DFT results

Within r2SCAN+rVV10, a sheet of InVCGe (R3m) (2 layers) is found to have a calculated energy band gap of 0.00 eV. Within r2SCAN, Sr2LaCu9 (C2/m) is found to have an a-axis lattice constant of 9.181 Å, a unit cell dimension b of 5.301 Å and a lattice parameter c of 9.035 Å. a (0 0 1)-oriented Pu2Pt surface (Pnma) (18.4 Å film) was studied in LDA, where its DOS near EF (about ±0.2 eV) equals 4.218 states/eV per atom, its spin polarization ratio near the Fermi energy equals 86.95 % and its largest single-site spin moment (m_max) equals 5.162 μB. Within PBEsol, a neutral vacant Nb site in TaNbPd (P4/nmm) (24-atom cell, from the pure elements) is found to have an E_form of 3.38 eV. When SnO2 (phase not stated) is measured, the band gap is 3.5 eV (approximate value, undoped n-type). Within HSE06, Pt incorporated on the Sn sublattice in pyrite-type SnO2 (1 in 16) is found to have a calculated largest gap near EF of 2.381 eV and a calculated energy gap between occupied and unoccupied states of 2.381 eV. Within HSE06, a (11-20)-oriented RuTlTeO6 surface (P312) (7.9 Å film) (remark: doubtful: it includes the strain energy of another functional's geometry) is found to have a surface energy of 0.60 J m-2. a (0 0 1)-oriented YAu3 surface (Pmmn) (15.3 Å film) was studied in MVS, where its workfunction equals 3.52 eV. Within r2SCAN+SOC, a neutral vacant Pd site in Pd6Ga8Al (R-3) (30-atom cell) is found to have a DOS near EF (about ±0.4 eV) of 0.260 states/eV per atom. a (1 1 0)-oriented TiAu2Zn2 surface (Cmcm) (8.2 Å film) was studied in LDA (remark: doubtful: it includes the strain energy of another functional's geometry), where its surface energy equals 1.62 J m-2. Within HSE06, a (0 1 0)-oriented ordered Rb0.5K0.5C surface (Pnma) (5.7 Å film) is found to have an electron affinity χ of 0.68 eV. Within r2SCAN, a neutral vacant Co site (next to 6 Ga and 3 Hf) in Hf3Co2Ga4 (P3) (27-atom cell) is found to have an average displacement of first-nearest-neighbor atoms away from the defect site of 0.013 Å and a largest displacement of a host atom of 0.066 Å. Within r2SCAN, MgVO2 (I41/amd) is found to have a largest single-site spin moment (m_max) of 2.298 μB. Within LDA, YPd7Si2 (I4/mmm) is found to have a DOS near EF (about ±0.4 eV) of 0.302 states/eV per atom. YCuSTe (P2_1/c) was studied in r2SCAN, where its ΔHf equals -1.37 eV/atom. Within r2SCAN+rVV10, a neutral Sb-on-Sc antisite in Sc2CrSbO8 (Cmmm) (24-atom cell) is found to have a calculated largest gap near EF of 0.833 eV and a calculated energy gap between occupied and unoccupied states of 0.208 eV. A 2D slab of Mo2SSeTe2 was studied in TASK (remark: doubtful), where its electron affinity χ equals 3.66 eV.